- ordered Ga₀.₅Al₀.₅Sb in I4̄2d: DFT-HSE06 computed minimum direct band gap 1.57 eV, computed Eg^SOC 1.19 eV